| crystal | symmetry | theory | remark | result |
|---|---|---|---|---|
| MoZrS4 | P-6m2 | PBE+D3(BJ) | - | volume per atom 19.3 Å³/atom |
| SnTiSr2O6 | Pmm2 | DFT-PBE | - | calculated energy band gap 2.32 eV |
| ZnGeCrO4 | Pnma | PBE+U | - | magnetic moment 0.57 μ_B/atom |
| GaInO3 | R32 | DFT (LDA) | doubtful | direction-averaged hole mass mh (harmonic mean) 2.039 m_0 |
| TiGe3C4 | P3m1 | WC | doubtful: it includes the strain energy of another functional's geometry | E_f 0.30 eV per atom |
| VHfO4 | I-4m2 | DFT-PBEsol | - | volume per atom 12.2 Å³/atom |
| TaScC2 | R-3m | DFT-PBE | - | bulk elastic modulus 238 GPa |
| Co2WHf | P4/mmm | DFT-PBEsol | - | ρ 14.54 g/cm3; average distance from each atom to its closest neighbor 2.611 angstrom; a 2.788 angstrom; lattice parameter c 7.055 angstrom; mean Co-site bond distance (CN = 14) 2.813 angstrom |